DFT results

Q: What does RPBE give for a near-interface dangling-bond defect on a C atom bonded to three Si atoms, in SiO2 on the polar (0001)/(000-1) surfaces of 4H-SiC (0.8 Å into the 4H-SiC from interface 2, the C face, (000-1), of 4H-SiC against SiO2, total charge 0, reaction: C• + H2O → C-OH + H) (remark: one path at one site in one model; the released atom ends up bonded, not free; an end point may not be fully relaxed; the path dips below its start; not checked against measurements)?
A: The initial-state energy, EIS, with the lone neutral dangling bond and H2O in the gas phase as the energy zero is 0.24 eV.

Q: What does LC-ωPBE give for a Si dangling bond (backed by three N) near the interface of Si3N4 on the polar faces of GaN (1.0 Å into the amorphous Si3N4 from interface 2, the N face, (000-1), of GaN against Si3N4, total charge 0, reaction: Si• + H2O → Si-OH + H) (remark: one path at one site in one model; the released atom ends up bonded, not free; not checked against measurements)?
A: The initial-state energy, EIS, with the lone neutral dangling bond and H2O in the gas phase as the energy zero is 0.63 eV and the apparent activation energy relative to the separated neutral dangling bond and gas-phase H2O is 1.27 eV.

Q: What does HSE06 give for a Si dangling bond (backed by two Si and one Ge) near the interface of SiO2 on Si0.5Ge0.5(001) strained to Si (0.8 Å into the Si0.5Ge0.5 from interface 2, total charge 0, reaction: Si• + H2O → Si-OH + H) (remark: one path at one site in one model; the bonds that change differ from those named; the released atom ends up bonded, not free; an end point may not be fully relaxed; not checked against measurements)?
A: The initial-state energy, EIS, with the lone neutral dangling bond and H2O in the gas phase as the energy zero is 0.29 eV, the apparent activation energy relative to the separated neutral dangling bond and gas-phase H2O is 1.42 eV and the EFS relative to neutral DB + H2O(g) is -0.15 eV.

Q: What does HSE06 give for a Si dangling bond (three O back bonds) near the SiO2/Si(001) interface (model 2) (2.6 Å into the amorphous SiO2 from interface 1, total charge 0, reaction: Si• + H2O → Si-OH + H) (remark: one path at one site in one model; not checked against measurements)?
A: The initial-state energy, EIS, with the lone neutral dangling bond and H2O in the gas phase as the energy zero is -0.08 eV, the apparent activation energy relative to the separated neutral dangling bond and gas-phase H2O is 0.94 eV and the EFS relative to neutral DB + H2O(g) is -0.43 eV.

Task: estimate the LC-ωPBE result for a near-interface Si dangling bond backed by three Si, Al2O3 on Si(001) (0.5 Å into the Si from interface 2, the lower (001) face of Si against Al2O3, total charge 0, reaction: Si• + H2O → Si-OH + H) (remark: one path at one site in one model; the released atom ends up bonded, not free; an end point may not be fully relaxed; the path dips below its start; not checked against measurements).
Answer: initial-state energy, EIS, with the lone neutral dangling bond and H2O in the gas phase as the energy zero 0.08 eV

Q: What does LC-ωPBE give for a threefold-coordinated Ge with a dangling bond, bonded to two Ge and one Si, near the interface of SiO2 on strain-relaxed Si0.25Ge0.75(001) (0.5 Å into the Si0.25Ge0.75 from interface 2, total charge 0, reaction: Ge• + H2O → Ge-OH + H) (remark: one path at one site in one model; the released atom ends up bonded, not free; not checked against measurements)?
A: The initial-state energy, EIS, with the lone neutral dangling bond and H2O in the gas phase as the energy zero is 0.02 eV, the apparent activation energy relative to the separated neutral dangling bond and gas-phase H2O is 1.70 eV and the EFS relative to neutral DB + H2O(g) is 0.63 eV.

Task: estimate the HSE06 result for a near-interface Si dangling bond backed by three Si, HfSiO4 on Si(001) (0.6 Å into the Si from interface 1, the upper (001) face of Si against HfSiO4, total charge 0, reaction: Si• + H2O → Si-OH + H) (remark: one path at one site in one model; the released atom ends up bonded, not free; an end point may not be fully relaxed; the path dips below its start; the reactants have a lower arrangement; not checked against measurements).
Answer: initial-state energy, EIS, with the lone neutral dangling bond and H2O in the gas phase as the energy zero 0.06 eV

Q: What does r2SCAN give for a Si₂O≡Si• centre near the interface of SiO2 on Si0.75Ge0.25(001) pseudomorphically strained to Si (0.7 Å into the Si0.75Ge0.25 from interface 2, total charge 0, reaction: Si• + H2O → Si-OH + H) (remark: one path at one site in one model; the released atom ends up bonded, not free; not checked against measurements)?
A: The initial-state energy, EIS, with the lone neutral dangling bond and H2O in the gas phase as the energy zero is 0.82 eV, the apparent activation energy relative to the separated neutral dangling bond and gas-phase H2O is 0.90 eV and the EFS relative to neutral DB + H2O(g) is -0.28 eV.